First-principles data

Q: What does HSE03 give for SbOI in P4/nmm?
A: The strong-absorption edge at α = 10 × 10⁴ cm⁻¹ is 2.874 eV, the reflectivity at 589 nm is 27.06 %, the n(589 nm) is 3.168, the imaginary part of the refractive index at 589 nm is 0.000, the n(193 nm) is 1.487 and the imaginary part of the refractive index at 193 nm is 2.162.

Q: What does HSE give for CsF3Yb in Pm-3m, No. 221?
A: The strong-absorption edge at α = 10 × 10⁴ cm⁻¹ is 10.31 eV, the reflectivity at 589 nm is 4.317 %, the n(589 nm) is 1.524, the imaginary part of the refractive index at 589 nm is 0.000, the n(193 nm) is 1.610 and the imaginary part of the refractive index at 193 nm is 0.000.